{"compound": "In₂AgZn", "space_group": "Pm", "method": "DFT (PBEsol)", "lowest optical phonon at the zone centre (negative if imaginary) [cm⁻¹]": 60.18}